At the r²SCAN on r²SCAN+rVV10 geometries level, intact adsorbed Ti(NMe2)4 on Si(100)-(2×1), with one F on each dimer atom (coverage 0.85 per nm²) (remark: partly dissociated, with a bond stretched by over 18%; at best metastable, as a reacted form is lower) shows a vacuum level with the adsorbate relative to that of the adsorbate-free surface of -1.72 eV.